Computed values

r²SCAN+rVV10 predicts that (ethylcyclopentadienyl)(pyrrolyl)ruthenium adsorbed on Ru(0001) (clean surface) (in-plane cell area 1.01 nm²) (remark: crowded by its periodic images; the adsorbed molecule has a nearly broken bond) has a min. d(Ru···Ru) between adsorbate and surface of 2.59 Å, a minimum interatomic distance between N of the adsorbed molecule and Ru of the substrate surface of 2.06 Å, a minimum interatomic distance between C of the adsorbed molecule and Ru of the substrate surface of 2.23 Å, a max. Δd/d0 of the molecule's Ru-C bonds on adsorption of 99 % and an adsorbate net charge from Bader analysis of -0.42 e.